Computed values

The neutral aluminum vacancy (V_{Al}) (next to 4 Ag and 8 Al) in Ag3Al5 (space group No. 10) (supercell of 32 atoms) was studied in DFT-LDA, where its density of electronic states g(E) within roughly 0.4 eV on either side of the Fermi level equals 0.340 states/eV per atom.

ScO (space group No. 194) was studied in DFT (r2SCAN), where its density of electronic states g(E) within roughly 0.4 eV on either side of the Fermi level equals 0.319 states/eV per atom.

Within vdW-DF2, neutral palladium on the hafnium site (Pd_{Hf}) (6-fold site) in Hf3Pt2PdZnIn2 (space group No. 8) (supercell of 27 atoms) (remark: doubtful: a label or description may not fit the structure that was computed) is found to have a density of electronic states g(E) within roughly 0.4 eV on either side of the Fermi level of 0.519 states/eV per atom.

Copper incorporated on the palladium sublattice (Cu_{Pd}) in PdPtNi2Ge2 (space group No. 99) (sublattice concentration 1/4) was studied in DFT (PBEsol), where its density of electronic states g(E) within roughly 0.4 eV on either side of the Fermi level equals 0.295 states/eV per atom.